Within r²SCAN+rVV10, a freestanding sheet of YGaI₄ (No. 12) (2 monolayers) is found to have a cleavage energy of 0.2 J/m².
Within rVV10, a freestanding sheet of WMoVSe₆ (No. 8) (1L nanosheet) is found to have a cleavage energy of 0.5 J/m².
A freestanding sheet of AlB₃N₂P₂ (No. 8) (1L nanosheet) was studied in rev-vdW-DF2, where its cleavage energy equals 0.4 J/m².
Within r²SCAN+D3(BJ), a freestanding sheet of WSnS₄ (No. 12) (2 monolayers) (remark: doubtful) is found to have a cleavage energy of 0.4 J/m².
Within HSE06+D3, a sheet of gamma-H4NBr (P4/nmm) (1 layer) is found to have a cleavage energy of 0.3 J/m².
A freestanding sheet of scandium iodide (No. 148) (1L nanosheet) was studied in MACE-MPA-0+D3(BJ) (machine-learned potential), where its cleavage energy equals 0.2 J/m².
Within r²SCAN+D3(BJ)-ATM, a freestanding sheet of Zr₂TaSnSe₈ (No. 6) (1L nanosheet) is found to have a cleavage energy of 0.3 J/m².
A sheet of HfPt2S2Se4 (C2/m) (2 layers) was studied in HSE06+D3, where its cleavage energy equals 0.3 J/m².
Within HSE06+D3, a freestanding sheet of Sb₂S₂Te (No. 166) (2 monolayers) is found to have a cleavage energy of 0.2 J/m².
Within PET-MAD-S 1.6+D3(BJ) (machine-learned potential), a freestanding sheet of HfNAt (No. 59) (2 monolayers) is found to have a cleavage energy of 0.4 J/m².
A freestanding sheet of RhGaSe₃ (No. 11) (1L nanosheet) was studied in r²SCAN+D3(BJ) (remark: doubtful: differences from other cells or methods may come from unequal k-meshes, smearings or other settings), where its cleavage energy equals 0.3 J/m².
A freestanding sheet of Hf₃SnS₈ (No. 10) (1L nanosheet) was studied in r²SCAN+D3(BJ), where its cleavage energy equals 0.3 J/m².